[r2SCAN+rVV10] one Se atom on free-standing monolayer 1H-WS2 with two S vacancies, one in each face and as close as they can be (remark: r2SCAN+rVV10 missed the one such barrier measured; bonds of the sheet break open; assumes that the spin changes freely): penetration barrier through the sheet from the landing site = 4.31 eV
[RPBE on r2SCAN+rVV10 geometries] Ta adatom on free-standing single-layer 1H-MoS2 under 4% biaxial tensile strain, with one S vacancy in the top face and one in the bottom face as close as possible (remark: not checked against measurements; leaving the opening costs more): penetration barrier through the sheet from the landing site = 1.96 eV
[rev-vdW-DF2 on r2SCAN+rVV10 geometries] single Fe atom on freestanding graphene with a H-terminated four-atom hole (one C and its three neighbours), one H on each of 6 rim atoms (remark: not checked against measurements; leaving the opening costs more): penetration barrier through the sheet from the landing site = 0.61 eV
[rev-vdW-DF2 on r2SCAN+rVV10 geometries] one Br atom on suspended 1H-WS2 monolayer with a closest-spaced top–bottom pair of S vacancies (remark: r2SCAN+rVV10 missed the one such barrier measured; bonds of the sheet break open; new bonds form within the sheet; an electronic state is unsure; the atom probably desorbs more easily than it passes; partly strain, at r2SCAN+rVV10's lattice constant): penetration barrier through the sheet from the landing site = 4.73 eV
[RPBE-D3(0) on r2SCAN+rVV10 geometries] one Br atom on a suspended h-BN monolayer with a N-centred tetravacancy (the N and its three nearest neighbours removed) (remark: r2SCAN+rVV10 missed the one such barrier measured; bonds of the sheet break open; the top is no saddle, but the path's highest minimum; a trap on the path costs more to leave; only between two bound sites, not for getting free; leaving the opening costs more; partly strain, at r2SCAN+rVV10's lattice constant): penetration barrier through the sheet from the landing site = 0.00 eV
[r2SCAN+rVV10] one Mg atom on free-standing monolayer 1H-MoTe2 with one Mo vacancy (remark: not checked against measurements; leaving the opening costs more): penetration barrier through the sheet from the landing site = 0.00 eV
[rev-vdW-DF2 on r2SCAN+rVV10 geometries] individual Nb atom on a free-standing 1H-MoSe2 membrane with a hole of one Mo atom and the six Se atoms bonded to it (remark: not checked against measurements; the empty opening is metastable; leaving the opening costs more): penetration barrier through the sheet from the landing site = 0.62 eV
[RPBE on r2SCAN+rVV10 geometries] single K atom on free-standing monolayer 1H-MoTe2 with a single Mo vacancy (remark: not checked against measurements; assumes that the spin changes freely): penetration barrier through the sheet from the landing site = 2.82 eV
[RPBE on r2SCAN+rVV10 geometries] one Pd atom on free-standing monolayer 1H-MoS2 with one S vacancy in the upper face, at 6% biaxial tension (remark: not checked against measurements; from below, a trap on the path costs more to leave): activation energy for passing through the sheet from above, starting from the landing site = 2.64 eV, energy barrier for penetration through the sheet from below, measured from the landing site = 0.77 eV
[rev-vdW-DF2 on r2SCAN+rVV10 geometries] one Zn atom on suspended single-layer 1H-MoTe2 with two vertically aligned Te vacancies, one per face (remark: not checked against measurements; the path didn't fully converge; may not be converged; a trap on the path costs more to leave; assumes that the spin changes freely; leaving the opening costs more): penetration barrier through the sheet from the landing site = 0.66 eV
[HSE06-D3(BJ) on r2SCAN+rVV10 geometries] one S atom on a suspended h-BN monolayer with a N-centred tetravacancy (the N and its three nearest neighbours removed) (remark: r2SCAN+rVV10 missed the one such barrier measured; bonds of the sheet break open; the top is no saddle, but the path's highest minimum; only between two bound sites, not for getting free; leaving the opening costs more; partly strain, at r2SCAN+rVV10's lattice constant): penetration barrier through the sheet from the landing site = 0.00 eV
[r2SCAN+rVV10] one H atom on free-standing graphene with a divacancy whose 4 rim atoms are replaced by N (remark: r2SCAN+rVV10 missed the one such barrier measured; the atom falls into the opening, which then holds it; leaving the opening costs more): penetration barrier through the sheet from the landing site = 0.00 eV
[rev-vdW-DF2 on r2SCAN+rVV10 geometries] one B atom on suspended 1H-WS2 monolayer with a closest-spaced top–bottom pair of S vacancies (remark: r2SCAN+rVV10 missed the one such barrier measured; bonds of the sheet break open; only between two bound sites, not for getting free; leaving the opening costs more; partly strain, at r2SCAN+rVV10's lattice constant): penetration barrier through the sheet from the landing site = 0.80 eV
[r2SCAN+rVV10] one Hf atom on free-standing monolayer 1T-TiS2 with two S vacancies, one in each face and as close as they can be (remark: not checked against measurements; the empty opening is metastable; a trap on the path costs more to leave): penetration barrier through the sheet from the landing site = 0.36 eV
[r2SCAN+rVV10] Ti on free-standing pristine 1L 1H-MoS2 under +6% biaxial strain (tensile) (remark: not checked against measurements; may not be converged; a trap on the path costs more to leave; the highest hop lies on one face, not in the crossing): penetration barrier through the sheet from the landing site = 0.25 eV
[rev-vdW-DF2 on r2SCAN+rVV10 geometries] one Hf atom on free-standing monolayer 1H-WSe2 with two neighbouring empty Se columns (remark: not checked against measurements; leaving the opening costs more): penetration barrier through the sheet from the landing site = 1.63 eV